First-principles data

According to RPBE on rescaled PBEsol geometries, a foreign Ga atom on the (110) crystal face of cubic molybdenum (Mo) [#229] (unreconstructed, with the step along [1-11], on the vicinal (5 4 -1) surface with terraces 11.5 Å wide, one Ga per 8.1 Å of step, relative to Ga in place of a top-layer Mo atom in the terrace's middle) (remark: not checked against measurements) has a site energy for substitution of a step-edge Mo atom of -0.18 eV, a site energy E_site of an impurity substituting for an outermost-layer Mo atom at the bottom of the step of 0.82 eV, a site energy as a step-attached adatom (extra Mo atom referenced to the bulk) of 0.01 eV and an energy of the terrace adatom site, with the extra Mo atom at its bulk chemical potential of 0.68 eV.
According to RPBE on rescaled PBEsol geometries, a foreign Mn atom on the (111) crystal face of cubic iridium (Ir) [#225] (unreconstructed, with the B step (close-packed, with a triangular microfacet), on the vicinal (332) surface with terraces 12.5 Å wide, one Mn per 8.1 Å of step, relative to Mn in place of a top-layer Ir atom in the terrace's middle) (remark: not checked against measurements; a single point with large forces left, so relaxing it would change the energy) has a site energy for substitution of a step-edge Ir atom of -0.33 eV, a site energy E_site of an impurity substituting for an outermost-layer Ir atom at the bottom of the step of 0.17 eV, a site energy as a step-attached adatom (extra Ir atom referenced to the bulk) of -0.04 eV and an energy of the terrace adatom site, with the extra Ir atom at its bulk chemical potential of 0.54 eV.